We ran r2SCAN+rVV10//rev-vdW-DF2 on RuO(EtCp) adsorbed on Ru(10-15) precovered with 11.8 O per nm² (1.35 nm² cell) (remark: the same calculation in rev-vdW-DF2 missed its lab check on clean surfaces; the layer rearranges into a higher form than its reference, and a lower one may exist; an adsorbate's ring lies on the surface, and has nearly left its metal; the search may have missed a lower arrangement of the layer; it binds differently on the clean surface) and found that its change in adsorption energy relative to the clean surface (positive = weaker binding) is 3.11 eV.

When the hydrogen-carbon pair (H_i–C_Si) in 3C-silicon carbide (space group F-43m) (3C polytype, charge +1, C3v symmetry, local vibrational mode: the 4th highest of 4, mostly of atoms other than the defect's H and C, in a phonon gap) is calculated with r2SCAN meta-GGA (remark: its lab check passed, but had no case like this), the harmonic vibrational wavenumber is 663 cm^-1 and the harmonic LVM frequency (defect carbon as ¹³C instead of ¹²C) is 662 cm^-1.

When Ni at the Σ11 (332)[1-10] symmetric tilt grain boundary in bcc Mo (most stable interstitial site, one solute atom per 0.93 nm²) is calculated with r2SCAN meta-GGA (remark: this method missed its lab check), the solute binding energy relative to a substitutional site in bulk Mo, negative if bound is -0.69 eV.

When antimony diffusing by the vacancy mechanism in NbN (niobium nitride) (space group P-6m2) (N-site substitutional–vacancy pair, vacancy also on the N site) is calculated with optB86b-vdW on r2SCAN geometries (remark: not checked against measurements; a structure wasn't relaxed in its final electronic state; activation energies built on it missed their lab check), the barrier to migration parallel to the (001) plane is 3.91 eV, the Em (3D), upper bound is 4.98 eV and the highest saddle-point energy for solute jumps, relative to the most stable solute–vacancy pair is 3.91 eV.

We ran r2SCAN+rVV10 on an O vacancy near the interface of SiO2 on Si0.75Ge0.25(110) strained to Si (0.1 Å into the Si0.75Ge0.25 from interface 1, total charge 0, reaction: Si-Si + H2O → Si-OH + H-Si) (remark: one path at one site in one model; an end point may not be fully relaxed; not checked against measurements) and found that its forward barrier height is 1.54 eV, its energy of the transition state relative to the final state is 2.02 eV and its reaction energy is -0.48 eV.

When the nitrogen-germanium pair (NO–GeZr) in baddeleyite (zirconia) (lowest formation energy configuration for each q) is calculated with HSE06 hybrid DFT (remark: its two charges lie on unlike sites or axes; not checked against measurements), the transition level (1+/3+) above Ev is 2.13 eV, the pressure derivative of the (+3/+1) level position above the valence-band maximum is -9 meV/GPa and the pressure coefficient of the energy separation from the (+3/+1) level up to the CBM is 5 meV/GPa.

When the splitting of surface-bound SiHCl3 into adsorbed SiCl3 and one hydrogen adatom on the silicon-terminated (10-12) face of NbSi2 precovered with 5.2 iodine atoms per square nanometer (in-plane cell area 1.53 nm²) is calculated with optB88-vdW//rev-vdW-DF2 (remark: the same calculation in rev-vdW-DF2 missed its lab check on clean surfaces' barriers; the clean surface's value is doubtful; it binds differently on the clean surface), the difference in gas-referenced transition-state energy between the covered and clean surfaces (covered − clean) is 0.60 eV.

When polar orthorhombic (Pca21) Hf0.5Zr0.5O2 with Sr on 3.12% of the cation sites and compensating vacancies on 1.56% of the O sites (uniform cation-plane-crossing switching path through Pbcm (oxygen crosses), (111) film, ε_biax = -1%, one quasirandom Zr16Hf15SrO63 cell) is calculated with HSE06 on r2SCAN+rVV10 geometries (remark: not checked against measurements), the ΔEsw (switching barrier) is 168.3 meV per formula unit.

When interstitially incorporated Ir in amorphous AlN (charge state q = +3, electron chemical potential at midgap, average over the cells' most stable sites) is calculated with r2SCAN meta-GGA (remark: not checked against measurements; a learned potential made the glass; charge or spin leaves the guest in some cells), the E_sol vs. bulk Ir is 5.67 eV and the E_sol vs. isolated Ir atom is -1.43 eV.

When Ca- and Ta-codoped o-Hf0.5Zr0.5O2 (Pca2₁), Ca at 6.25% and Ta at 12.5% of the cation sublattice (fully relaxed Hf13Zr13Ta4Ca2O64 supercell, one special quasi-random structure) is calculated with r2SCAN+rVV10 (remark: not checked against measurements), the calculated VBM–CBM gap (counting any defect levels) is 4.0 eV.

When an O atom (bonded to 1 In and 2 Ga; 2.65 Å from the defect) at an O vacancy holding one H (charge -1; as H on metal; the missing O was bonded to 3 In and 1 Ga; nearest metals In at 1.6 Å, Ga at 1.7 Å, In at 2.4 Å, In at 2.4 Å and Ga at 3.6 Å) in amorphous In-Ga oxide (In:Ga = 1:1) is calculated with r2SCAN meta-GGA (remark: not checked against measurements; a learned potential made the glass; metals trap two of the electrons, and in HSE06 such forms are almost never as stable as charge +1; without the cell's charged background, about 0.2 eV higher per unit of positive charge; with the core hole its sign may differ), the initial-state O 1s binding energy relative to the average for oxygen in the defect-free film is 0.82 eV and the defect-induced initial-state shift in the O 1s binding energy of the same atom is 0.17 eV.

When an O atom (bonded to 1 In and 2 Ga; 2.87 Å from the defect) at an O vacancy (charge 0; the missing O was bonded to 2 Ga and 1 Zn; nearest metals Ga at 1.3 Å, Ga at 1.5 Å, Zn at 3.1 Å, Ga at 3.9 Å and In at 3.9 Å) in amorphous InGaZnO4 of low density (5.24 g/cm³) is calculated with r2SCAN meta-GGA (remark: such values missed their lab check; a learned potential made the glass), the ¹⁷O C_Q is 5.08 MHz and the EFG tensor asymmetry is 0.25.

When the reaction Si3H8* → SiH3SiHSiH3* + H* on Ru/Si-terminated CsCl-type RuSi(110) precovered with 3.1 PF3 per nm² (0.97 nm² cell) is calculated with rev-vdW-DF2 (remark: this method missed its lab check on clean surfaces' barriers; an adsorbate has partly split; an adsorbed state may be short-lived), the reverse reaction barrier with respect to separately adsorbed products is 0.73 eV.

When the ligand redistribution ZrF4(g) + SiCl4(g) → ZrClF3(g) + SiCl3F(g) is calculated with transition-state theory with Eckart tunneling on ωB97M-V//ωB97X-D3(BJ) (remark: not checked against measurements; part of the path wasn't followed, so the barrier may be higher), the log10(k∞/k_coll) at 100 °C is -11.5, the log10(k∞/k_coll) at 200 °C is -10.1, the log10(k∞/k_coll) at 300 °C is -9.2 and the log10(k∞/k_coll) at 400 °C is -8.6.

When a C atom (in C8H25N4Zr; bonded to 3 H and N; one of 8 alike) of reacted Zr(NMe2)4 (turned into C8H25N4Zr (with H from the slab, on O)) on amorphous Al2O3 surface with OH at an areal density of 7.2 nm⁻² (adsorbed at an areal density of 0.45/nm²) is calculated with HSE06 ΔSCF on r2SCAN+rVV10 geometries (remark: not checked against measurements; one small patch, and a learned potential made the glass; the surface is metastable, as it has a lower form; other products may be lower), the carbon 1s core-level binding-energy shift relative to gas-phase TDMAZ C bonded to 3 H and N, averaged over 8 atoms is -0.57 eV.

We ran HSE06+D3(BJ)//r2SCAN+rVV10 on a cluster of 2 rhenium atoms on an octahedrally coordinated (1T) HfS2 monolayer (no chemical reaction with the support) (remark: the same calculation in r2SCAN+rVV10 missed its lab check; rests on an intact structure that is metastable against reacting with the surface; its magnetic state differs between methods; the flat form isn't level) and found that its energy of the heaped or upright form relative to the flat-lying form is 0.04 eV.